Within LAK, a Va_Ti⁰ center in NbTiO₄ (space group Cmmm, #65) (relative to the pure elements, supercell of 24 atoms) (remark: doubtful: it includes the strain energy of another functional's geometry) is found to have an E_f of 5.16 eV.
A Va_W⁰ center in WAs₂ (tungsten diarsenide) (space group C2/m, #12) (36-atom supercell, As-rich conditions) was studied in PBEsol (remark: doubtful: it includes the strain energy of another functional's geometry), where its E_f equals 0.70 eV.
A Va_Mn⁰ center in NiMnF₄ (space group Cmmm, #65) (relative to the pure elements, supercell of 24 atoms) was studied in r2SCAN+rVV10 (remark: doubtful: it includes the strain energy of another functional's geometry), where its E_f equals 4.83 eV.
A neutral Si vacancy (next to 5 Si and 5 W) in TaW2Si6 (space group C2/m) (27-atom cell, from the pure elements) was studied in r2SCAN+SOC (remark: doubtful: it includes the strain energy of another functional's geometry), where its E_f equals 2.71 eV.
A Va_Ga⁰ center in ordered CuIn₀.₅Ga₀.₅O₂ (space group P3̄m1, #164) (relative to the pure elements, supercell of 32 atoms) was studied in LDA (remark: doubtful: it includes the strain energy of another functional's geometry), where its E_f equals 6.65 eV.
A Liᵢ⁰ center in ordered Hf₀.₇₅Zr₀.₂₅O₂ (space group Pmm2, #25) (relative to the pure elements, supercell of 24 atoms) was studied in SevenNet-l3i5 (machine-learned potential), where its E_f equals 1.18 eV.
Within rVV10, a Nb_W⁰ center (next to 3 S and 3 Se) in WNbS₃Se (space group P1, #1) (relative to the pure elements, supercell of 24 atoms) is found to have an E_f of -0.83 eV.
A Va_S⁰ center in FeCaOS (space group P6₃mc, #186) (relative to the pure elements, supercell of 32 atoms) was studied in PBEsol (remark: not the ground state), where its E_f equals 3.32 eV.
An In_Sc⁰ center (site 2 of 2) in Sc₄InYN₆ (space group Cmmm, #65) (relative to the pure elements, supercell of 24 atoms) was studied in PBE, where its E_f equals 4.63 eV.
Within r2SCAN+rVV10, a Va_W⁰ center (next to 3 S and 3 Te) in ordered WS₀.₅Se₀.₅Te (space group P3m1, #156) (relative to the pure elements, supercell of 24 atoms) is found to have an E_f of 3.16 eV.
Within PBEsol, a Sc_Y⁰ center in InSc₂Y₂N₅ (space group C2/m, #12) (relative to the pure elements, supercell of 30 atoms) is found to have an E_f of -0.33 eV.
A neutral Sc vacancy in Y2Sc2AlN5 (space group R-3m) (30-atom cell, from the pure elements) was studied in PET-OMat-S+D3(BJ) (machine-learned potential), where its E_f equals 9.93 eV.
Within optB86b-vdW, a Kᵢ⁰ center in ordered KI₀.₇₅Cl₀.₂₅ (space group Pm3̄m, #221) (relative to the pure elements, supercell of 32 atoms) (remark: doubtful: it includes the strain energy of another functional's geometry) is found to have an E_f of 0.97 eV.
A Va_O⁰ center (site 2 of 3) in ordered Sn₀.₇₅Ge₀.₂₅O₂ (space group Immm, #71) (relative to the pure elements, supercell of 24 atoms) was studied in PW91 (remark: doubtful: it includes the strain energy of another functional's geometry), where its E_f equals 3.82 eV.
A Gaᵢ⁰ center in GaLiSSe (space group P3m1, #156) (relative to the pure elements, supercell of 36 atoms) was studied in PBE (remark: doubtful), where its E_f equals 1.48 eV.
A neutral vanadium antisite on the zirconium site in C15 V₂Zr (24-atom supercell, V-rich conditions) was studied in PET-OMAD-S (machine-learned potential), where its E_f equals 0.64 eV.